DFT results

gallium nitride (No. 186), fluorine interstitial at an a-type edge dislocation threading along [0001], Burgers vector 1/3⟨11-20⟩, line along [0001], glide plane (1-100), core structure: 5/7 ring, one defect per 10.4 Å of line / DFT-r2SCAN / shortest interatomic distance from F in the bulk crystal (charge state -1) 1.97 Å / net charge on the fluorine atom from Löwdin population analysis, for the bulk defect with total charge -1 -0.44 e
Ru(0001) with a terrace Br density of 1.0 per nm², etch step *Ru + *Br → RuBr(g) (the Ru is an adatom, and takes Br from the terrace), 1.01 nm² slab cell / RPBE//r2SCAN+rVV10 (remark: not checked against measurements; a structure isn't fully relaxed; its electronic state is in doubt) / energy of reaction to the adsorbed products, desorption energy not included 0.28 eV
InAs:Si (F-43m, N_Si = 5.6×10²⁰ cm⁻³, 3.12% of In sites), neutral dopants in a periodic supercell, lattice constants fixed at the undoped r2SCAN+rVV10 values, without SOC / DFT-r2SCAN (remark: the same calculation in HSE06 missed its lab check) / calculated energy gap change due to doping, between the band edges of host character -0.064 eV
methylated amorphous SiO<sub>2</sub> as a model for SiOCH, with 2.8 Si–CH<sub>3</sub> nm⁻² and 1.4 OH nm⁻², reaction O-[C4H12NSi]* + Ta(NMe2)5 → O-Ta(NMe2)4* + [C4H12NSi]NMe2 (Ta(NMe2)5 = pentakis(dimethylamido)tantalum) at a full inhibitor layer of bis(dimethylamino)dimethylsilane (bound by SiMe2(NMe2)2 + H* → SiC4H12N* + C2H7N; 0.7 per nm²), 1.45 nm² supercell, gas pressure 10 Pa / transition-state theory on r2SCAN+rVV10 (remark: not checked against measurements; a higher saddle may lie on the way; from a constrained structure, not a true saddle; one patch of a glass that a learned potential made; the slab may have a lower form; with estimated vibrations) / base-10 logarithm of the Arrhenius A factor for reaction from the adsorbed precursor state in s⁻¹ at 250 °C 13.9 / common logarithm of the forward reaction rate coefficient (per second, from the adsorbed state) at 250 °C -15.4
amorphous GaZnO_x (Ga/Zn = 1/1), O atom (of those within 4 Å) whose 1s level changes most at an O vacancy holding one H (charge +1) / HSE06 ΔSCF on r2SCAN geometries (remark: not checked against measurements; a learned potential made the glass; without the cell's charged background, about 0.2 eV higher per unit of positive charge; some sites include a lasting rearrangement of the glass) / average O 1s chemical shift from the mean oxygen binding energy in the defect-free film (6 sites) 0.36 eV / O 1s chemical shift with respect to the average O 1s binding energy in the defect-free film, lowest of 6 sites 0.07 eV / E<sub>b</sub>(O 1s, highest of 6 sites) − E<sub>b</sub>(O 1s, defect-free film mean) 0.84 eV
Si adatom on Si-terminated fluorite NiSi2(111), lowest-energy termination, no surface reconstruction / DFT-r2SCAN (remark: this method missed its lab check on pure metals' adatoms; this ideal face wouldn't be stable in equilibrium) / activation energy for migration 1.23 eV
aqueous [Al(C3H7NO2)(OH)(H2O)4]²⁺, octahedral, singlet, ligand bound by 1 carboxyl O, protonated at amine N; ligand, in any protonation state: β-alaninate / ωB97M-V/SMD//B3LYP-D4 with 12 explicit outer waters / total charge on the outer waters from IAO population analysis 0.49 e
ZnInGaO4 (R3m), As on In's site, ordered model, charge +2 / DFT-PBEsol (remark: its small supercell probably lowers the symmetry) / As self-force constant along the softest principal axis 21.6 eV/Å² / on-site force constant of As along the intermediate principal axis 27.1 eV/Å² / on-site force constant of As along the stiffest direction 27.2 eV/Å²
1,3-cyclohexadiene on Ir(211), 1.82 nm² cell, chd: 1,3-cyclohexadiene / rev-vdW-DF2 (remark: not checked against measurements) / average adsorption energy per adsorbate at a coverage of 3.8 nm⁻² (negative if bound) -1.71 eV
isolated neutral Cl–Ba atom pair, lowest state found, referenced to the free atoms / scalar-relativistic MP2 (remark: not checked against measurements) / interatomic potential at 1.5 Å 26.22 eV / interatomic potential at 1.6 Å 17.14 eV / interatomic potential at 1.8 Å 5.948 eV / interatomic potential at 2 Å 0.151 eV / interatomic potential at 2.2 Å -2.760 eV
gas-phase reaction RhBr2 → RhBr + Br / ωB97M(2)//PBE0-D3(BJ) (remark: not checked against measurements; spin-orbit coupling is treated only roughly) / bond dissociation energy at 298 K (as an enthalpy) 253.6 kJ/mol
wurtzite-type GaN with lithium substituted on 8.33% and niobium on 8.33% of the cation sites, relaxed lattice parameters and positions (zero stress), one Ga<sub>40</sub>Li<sub>4</sub>Nb<sub>4</sub>N<sub>48</sub> SQS, no configurational averaging / r2SCAN+rVV10 (remark: not checked against measurements) / piezoelectrically stiffened longitudinal sound velocity along the c axis 7.16 km s⁻¹
dissociative electron capture by gaseous MnF<sub>4</sub> to give MnF<sub>3</sub> + F⁻ / PBE0-D3(BJ)//ωB97X-D3(BJ) (remark: not checked against measurements) / reaction threshold energy from thermochemistry at 0 K -0.93 eV
AgCl(100) slab, reaction Ag(PMe3)* + PMe3(g) → Ag(PMe3)2* at a top Ag atom (originally bonded to 4 Cl), 1.81 nm² slab cell / rev-vdW-DF2//r2SCAN+rVV10 (remark: not checked against measurements; a state is an ion pair, not a neutral adsorbed molecule; a state may be metastable; the whole slab distorted, so it may not be the real surface) / reaction energy of the ligand uptake step -0.83 eV
polar orthorhombic (Pca21) HfO<sub>2</sub> with Lu on 6.25% of the cation sites and Nb on 6.25% of the cation sites, stress-free, one Hf<sub>28</sub>Lu<sub>2</sub>Nb<sub>2</sub>O<sub>64</sub> SQS, monodomain, 1 = long axis, 3 = polarization direction with fluorite as the nonpolar reference / r2SCAN+rVV10 (remark: not checked against measurements) / 33 component of the piezoelectric stress tensor e -1.40 C/m2 / 31 component of the piezoelectric stress tensor e -1.70 C/m2 / 32 component of the piezoelectric stress tensor e -1.49 C/m2 / 15 component of the piezoelectric stress tensor e -0.25 C/m2 / 24 component of the piezoelectric stress tensor e 0.68 C/m2
cubic zinc telluride, Si incorporated on the Zn sublattice (Si<sub>Zn</sub>) / r2SCAN+rVV10 / no. of unpaired electrons for defect charge +2 0.0 / no. of unpaired electrons for defect charge +1 1 / no. of unpaired electrons for defect charge 0 0.0 / no. of unpaired electrons for defect charge -2 0.0 / m<sub>loc</sub>(Si), q = +1, PAW-sphere projection 0.17 Bohr magnetons
gaseous Ru(guan)2, guan: N,N'-diisopropyl-2-dimethylamidoguanidinato / ωB97M-V//PBE0-D3(BJ) / E<sub>BS</sub>(M<sub>S</sub> = 0) − E(S = 1) 55.7 kJ/mol
the gas-phase dissociative ionization e⁻ + C6H5F → Ph⁺ + F + 2 e⁻, parent molecule: fluorobenzene / ωB97M-V//ωB97X-D3(BJ) / reaction threshold energy from thermochemistry at 0 K 13.60 eV
HfO<sub>2</sub> (polar orthorhombic, Pca2_1) co-doped with Y on 12.5% and Ce on 6.25% of cation sites, with charge-compensating vacancies on 3.12% of the O sublattice, stress-free, one Hf<sub>26</sub>Y<sub>4</sub>Ce<sub>2</sub>O<sub>62</sub> SQS, monodomain, 1 = long axis, 3 = polarization direction with fluorite as the nonpolar reference / r2SCAN+rVV10 (remark: the polar phase is strongly distorted) / frozen-ion piezoelectric constant e33 0.38 C/m2 / e33, ionic part -0.88 C/m2 / elastic constant C33 without internal-strain relaxation 443 GPa
β-phase Si<sub>3</sub>N<sub>4</sub>(0001) covered by 6.0 OH and 6.0 NH per nm², reaction O-H* + HfCpCl3 → O-HfCl3* + CpH (HfCpCl3 = trichloro(cyclopentadienyl)hafnium), in-plane cell area 1.50 nm² / rev-vdW-DF2//r2SCAN+rVV10 (remark: r2SCAN+rVV10 missed its lab check on barriers; includes a surface proton's move; the slab has a lower form) / surface reaction barrier starting from the adsorbed state 1.62 eV
Si(111), with one H on each top Si atom, etch step Cl(g) → Cl (on the site's own Si), with none of the surface's bonds parted (the first reaction of Cl• near the Si-Si back bond of (*Si)3SiCl), 1.15 nm² cell / RPBE//r2SCAN+rVV10 (remark: r2SCAN+rVV10 missed its lab check on barriers; a barrierless path may exist; another bond may react more easily; its electronic state is in doubt; semilocal DFT tends to lower or remove radicals' barriers; the etchant has already bound at the start; the saddle may be that of another motion; without the halogen atom's spin-orbit coupling) / ΔE<sub>TS</sub> (relative to the separated reactants) -0.71 eV
a shorted capacitor of tetragonal (P4mm) PbTiO3 (001) between Pt(001) electrodes, 17 cation planes thick, ending in PbO, fcc Pt strained to fit the film, abrupt single-domain model, with Ca in place of all the outermost cations at its top interface, polarized toward the top interface / RPBE on r2SCAN+rVV10 geometries (remark: the same calculation in HSE06 missed its lab check; carriers spilled into the film in r2SCAN+rVV10, so barriers and fields reflect a pinned band edge, not the interface) / electron Schottky barrier height with polarization pointing away from the interface 0.91 eV / electron barrier Φ<sub>e</sub> at the interface with positive bound polarization charge -0.35 eV / hole barrier Φ<sub>h</sub> at the interface with negative bound polarization charge 0.78 eV / φ<sub>Bp</sub> at the interface where P points from the film into the electrode 2.04 eV
gaseous GaF2I, name: difluoroiodogallium / PBE0-D3(BJ)//ωB97X-D3(BJ) (remark: not checked against measurements; probably a little low, as the bonds to iodine come out too short) / vertical electron affinity 0.77 eV / vertical detachment energy of the anion 3.10 eV
gaseous norbornadiene, name: bicyclo[2.2.1]hepta-2,5-diene / binary-encounter-Bethe (BEB) theory on Hartree-Fock orbitals with an ωB97M-V threshold (remark: not checked against measurements) / electron-impact total ionization cross section (TICS) at 70 eV 15.6 Å² / electron-impact total ionization cross section (TICS) at 100 eV 15.2 Å² / electron-impact total ionization cross section (TICS) at 200 eV 12.1 Å² / electron-impact total ionization cross section (TICS) at 500 eV 7.05 Å² / electron-impact total ionization cross section (TICS) at 1000 eV 4.27 Å²